Calculated properties

WC run on K2NiF4-type Ca2SiO4 finished: calculated VBM–CBM gap = 4.33 eV
PET-OMAD-S (machine-learned potential) run on hexagonal Zr2S (P63/mmc), +0.75% uniaxial strain along [0001] finished: strain-induced change in total energy = 0.505 meV per atom, uniaxial stress (tension positive) = 1.146 GPa
WC run on cubic ZrPd2Cd (Fm-3m) (remark: doubtful: it includes the strain energy of another functional's geometry) finished: ΔE_f = -0.61 eV/atom
r2SCAN-L run on tetragonal Ti2ZnNi3Al2 (P-4m2) finished: mean atomic volume = 13.1 Å^3/atom
PET-OMAD-S (machine-learned potential) run on PdTeO4 (C2/c) (remark: without LO-TO splitting) finished: top zone-centre optical mode = 636 cm-1
DFT-r2SCAN run on Sc2PbSb (R-3m) finished: ΔE_f = -0.76 eV/atom
DFT (LDA) run on tetragonal AgInGeS4 (I-4) (remark: doubtful: it includes the strain energy of another functional's geometry) finished: ΔE_f = -0.46 eV/atom
DFT-r2SCAN run on hexagonal CaYPd4Zn2 (P-6m2) finished: D(E) averaged from about 0.2 eV below to about 0.2 eV above E_F = 0.380 states/eV per atom
TPSS run on monoclinic ScSbO4 (P2/c) (remark: doubtful: it includes the strain energy of another functional's geometry) finished: ΔE_f = -2.41 eV/atom
DFT-PBEsol run on tetragonal ordered MgHf0.5Zr0.5Rh2 (P4/mmm) (remark: without LO-TO splitting) finished: top zone-centre optical mode = 325 cm-1
BEEF-vdW run on cubic Fr2MoCuI6 (Fm-3m) (remark: not the ground state) finished: softest optical mode frequency at q = 0 (negative if unstable) = -49.82 cm-1
DFT-r2SCAN run on trigonal Ge5C (P-3m1) finished: mean atomic volume = 19.1 Å^3/atom